1. amorphous Al55Hf40Sr5 oxide: r²SCAN+rVV10 (remark: a learned potential made the glass) harmonic vibrational heat capacity per unit mass at 100 K 0.145 J/(g K), harmonic vibrational heat capacity per unit mass at 150 K 0.229 J/(g K), harmonic vibrational heat capacity per unit mass at 200 K 0.300 J/(g K), harmonic vibrational heat capacity per unit mass at 250 K 0.356 J/(g K), harmonic vibrational heat capacity per unit mass at 300 K 0.399 J/(g K), harmonic vibrational heat capacity per unit mass at 400 K 0.456 J/(g K)
2. Ge0.13Sb0.35Te0.25Se0.27 glass: r²SCAN+rVV10 (remark: a learned potential made the glass) harmonic vibrational heat capacity per unit mass at 100 K 0.187 J/(g K), harmonic vibrational heat capacity per unit mass at 150 K 0.211 J/(g K), harmonic vibrational heat capacity per unit mass at 200 K 0.222 J/(g K), harmonic vibrational heat capacity per unit mass at 250 K 0.227 J/(g K), harmonic vibrational heat capacity per unit mass at 300 K 0.230 J/(g K), harmonic vibrational heat capacity per unit mass at 400 K 0.233 J/(g K)